{"compound": "the gas-phase dissociative electron attachment e⁻ + As(NH2)2 → As(NH2)⁻ + NH2", "method": "PBE0-D3(BJ)//ωB97X-D3(BJ)", "remark": "not checked against measurements", "thermochemical onset at 0 K [eV]": 2.13}
{"compound": "the gas-phase dissociative ionization e⁻ + BF2(OH) → BF(OH)⁺ + F + 2 e⁻", "method": "r2SCAN-D4//ωB97X-D3(BJ)", "remark": "not checked against measurements", "thermochemical onset at 0 K [eV]": 14.85}
{"compound": "gas-phase dissociative ionization e⁻ + Ta(O)H(OiPr)2 → TaH(OiPr)2 + O⁺ + 2 e⁻", "method": "PBE0-D3(BJ)//ωB97X-D3(BJ)", "remark": "not checked against measurements; a ground state's spin is unsure", "thermochemical onset at 0 K [eV]": 22.06}
{"compound": "the gas-phase ion-pair formation e⁻ + Ag(CO) → Ag⁻ + CO⁺ + e⁻", "method": "r2SCAN-D4//ωB97X-D3(BJ)", "remark": "not checked against measurements", "thermochemical onset at 0 K [eV]": 12.80}